Calculated properties

| Formula | Space group | Case | Method | Energy of formation [eV/atom] | measured |
|---|---|---|---|---|---|
| In2MoO6 | P321 | - | r²SCAN | -1.92 | - |
| W₄Rh | #123 | nonmagnetic calculation | r²SCAN | 0.15 | - |
| Sr16Ti6IrNbO32 | P1 | - | r²SCANh | -3.21 | - |
| BaLa₂IrPdPt | #63 | - | r²SCAN+rVV10 | -0.83 | - |
| Ta₃Co₃Sb₄ | #220 | - | r²SCAN+rVV10 | -0.04 | - |
| KGdRu₃Si₂As | #129 | - | r²SCAN | -0.77 | - |
| magnesium telluride | #136 | - | r²SCAN+rVV10 | -0.99 | MgTe (phase not stated): formation enthalpy -50 kcal/mol, or -1.08 eV/atom (298 K) |
| Cs15LiPd8I16Cl32 | C2 | - | HSEsol | -1.22 | - |